DFT results

La2Cu3ZnSn4 (P-4m2) was studied in PET-OMat-S (machine-learned potential) (remark: without LO-TO splitting), where its highest zone-center phonon frequency equals 210 cm⁻¹.

tetragonal hafnium rhodium silver silicide HfRh₄Ag₂Si (P4/mmm) was studied in GGA-PBEsol (remark: without LO-TO splitting), where its highest zone-center phonon frequency equals 267 cm⁻¹.

orthorhombic lithium silver chloride Li₂AgCl (Cmcm) was studied in GGA-PBEsol (remark: without LO-TO splitting), where its highest zone-center phonon frequency equals 361 cm⁻¹.

rhombohedral Ga₄Al₃P₆As (R3m) was studied in PET-OMat-S (machine-learned potential) (remark: without LO-TO splitting), where its highest zone-center phonon frequency equals 447 cm⁻¹.

cubic SbRuO₃ (Pm-3m) was studied in MACE-MPA-0 (machine-learned potential) (remark: without LO-TO splitting), where its highest zone-center phonon frequency equals 582 cm⁻¹.

Within EAM (force field), Ag4Ni5 (I4/mmm) (remark: without LO-TO splitting) is found to have a highest zone-center phonon frequency of 265 cm⁻¹.

Within SevenNet-0 (machine-learned potential), orthorhombic vanadium iron boride VFe₂B₄ (Immm) (remark: without LO-TO splitting) is found to have a highest zone-center phonon frequency of 682 cm⁻¹.

Within PET-OMAD-S (machine-learned potential), Ta2Nb7 (C2/m) (remark: without LO-TO splitting) is found to have a highest zone-center phonon frequency of 184 cm⁻¹.

Within MACE-MPA-0 (machine-learned potential), orthorhombic LaCoIr intermetallic (Imma) (P = 10 GPa) (remark: without LO-TO splitting) is found to have a highest zone-center phonon frequency of 221 cm⁻¹.

rhombohedral Ba₃Bi₂ intermetallic (R-3c) was studied in MACE-MPA-0 (machine-learned potential) (remark: without LO-TO splitting), where its highest zone-center phonon frequency equals 95 cm⁻¹.

trigonal cadmium mercury zinc sulfide Cd₃Hg₂ZnS₆ (P3m1) was studied in Stillinger-Weber (force field) (remark: without LO-TO splitting), where its highest zone-center phonon frequency equals 441 cm⁻¹.

Within r2SCAN+D3(BJ), triclinic C₅₂H₆₂Si₂ (P-1) (P = 1.5 GPa) (remark: without LO-TO splitting) is found to have a highest zone-center phonon frequency of 3256 cm⁻¹.